## platinum dialuminide [Fm-3m, No. 225], Nb atom occupying a Pt lattice site
optB86b-vdW on r²SCAN geometries results
remark: not checked against measurements
solution energy (against bulk Nb and bulk Pt): 4.62 eV

## Ru2Al3 [I4/mmm, No. 139], Sb atom occupying a Ru lattice site
PBEsol on r²SCAN geometries results
remark: not checked against measurements
solution energy (against bulk Sb and bulk Ru): 2.96 eV